First-principles data

Pb4SnSe2Te3 in R3m (-4.5% biaxial strain in the (0001) plane) was studied in GFN1-xTB (tight binding), where its volume per atom equals 26.7 Å3/atom.

Within hybrid DFT (HSE06), Ba2Sr2P2O in I4/mmm, #139 is found to have a volume per atom of 28.3 Å3/atom.

Within DFT-PBEsol, LaAu2AgAl2 in P-3m1, #164 is found to have a volume per atom of 20.0 Å3/atom.

Within BEEF-vdW, LiCuGa2Se4 in I-42m, #121 (+0.5% uniaxial strain along [100]) is found to have a volume per atom of 23.5 Å3/atom.